First-principles data

compound & space group & case & method & remark & result \\
\hline
ReMoB$_{4}$ & Cm, monoclinic & - & PET-MAD-S 1.6 (machine-learned potential) & - & volume per atom 9.0 Å^3/atom \\
CaTi$_{2}$O$_{4}$ & Cmcm, orthorhombic & Se replacing O (next to 2 Ca and 3 Ti), site fraction 1/24 & HSE & - & near-Fermi-level density of states (DOS, window half-width ≈ 0.4 eV) 0.036 states/eV per atom \\
Cs$_{2}$PoI$_{6}$ & Fm-3m, cubic & (111)-oriented surface, 13.5 Å slab & GAM & - & theoretical smallest direct gap 1.637 eV \\
PdNiTe & Pnma, orthorhombic & (010)-oriented surface, 3.7 Å slab & DFT-LDA & doubtful: the gap is so narrow that the bands may be crossed or inverted & theoretical smallest direct gap 0.021 eV \\
CaRuSn & P4/nmm, tetragonal & (100)-oriented surface, 11.3 Å slab & r2SCAN+rVV10 & - & vacuum work function 3.67 eV \\
Pd$_{7}$AlGe$_{2}$ & I4/mmm, tetragonal & (100)-oriented surface, 8.0 Å slab & HSE & doubtful: it includes the strain energy of another functional's geometry & E$_{surf}$ 1.25 J/m^2 \\
Y$_{2}$Pt$_{3}$AlGe$_{4}$ & P-4m2, tetragonal & Pb replacing Ge (site 3 of 3), site fraction 1/16 & r2SCAN+SOC & - & near-Fermi-level density of states (DOS, window half-width ≈ 0.4 eV) 0.276 states/eV per atom \\
Mg$_{4}$La$_{5}$Ag & P4/mmm, tetragonal & - & GGA-PBEsol & - & near-Fermi-level density of states (DOS, window half-width ≈ 0.4 eV) 1.017 states/eV per atom \\
La3Al4Si6 & P-3m1 & Ba substituting for La (6-fold site), 1 in 12 & r2SCAN+SOC & - & near-Fermi-level density of states (DOS, window half-width ≈ 0.4 eV) 0.312 states/eV per atom \\
RhSn2 & I4/mcm & (101) surface, 8.5 Å film & DFT-LDA & doubtful & near-Fermi-level density of states (DOS, window half-width ≈ 0.2 eV) 0.563 states/eV per atom \\
L12 MnNi$_{3}$ & Pm-3m, cubic & Cu replacing Ni, site fraction 1/24 & r2SCAN+rVV10 & - & near-Fermi-level density of states (DOS, window half-width ≈ 0.4 eV) 0.648 states/eV per atom; spin polarization near the Fermi level -27.81 %; net μ$_{spin}$ per cell 44.03 μB; maximum local spin moment 3.631 μB \\
B2 PdCu & Pm-3m, cubic & Hf replacing Cu, 25% Hf doping & HSE & doubtful: the average over energy may be far from the value at the Fermi level itself, and can even change the other way & near-Fermi-level density of states (DOS, window half-width ≈ 0.4 eV) 0.317 states/eV per atom \\
Nb3VMo2Si2 & Pmm2 & - & r²SCAN & - & near-Fermi-level density of states (DOS, window half-width ≈ 0.4 eV) 0.666 states/eV per atom; Voigt–Reuss–Hill shear modulus 117.1 GPa; E$_{VRH}$ 297.6 GPa; alloy formation enthalpy from the P42/mmc parent compounds V$_{2}$MoSi and Nb$_{2}$MoSi 17.35 meV/atom; Poisson's ratio ν$_{H}$ in the Hill approximation 0.270; speed of sound (longitudinal, polycrystalline) 6.879 km s⁻¹ \\
Ta$_{5}$NbN$_{3}$ & R3, rhombohedral & neutral N vacancy, 36-atom simulation cell, with respect to the elemental phases & HSE & doubtful: it includes the strain energy of another functional's geometry & formation energy E$_{f}$ 2.24 eV \\
vanadium diselenide (VSe$_{2}$) & Cmce, orthorhombic & 2D sheet, 1-layer-thick film & rVV10 & - & electron affinity (EA) 5.38 eV \\
Ba2La2CoTe2O12 & R-3 & - & PBEsol+DMFT & - & maximum PM-phase persistent d-shell moment 2.847 μB; largest instantaneous d-electron local moment 2.877 μB \\